Calculated properties

Q: What does HSE06 hybrid DFT give for La2Mn2O3Te2 (space group I4/mmm, tetragonal) ((100) in-plane biaxial strain of -2.4%)?
A: The mean atomic volume is 19.5 Å^3/atom.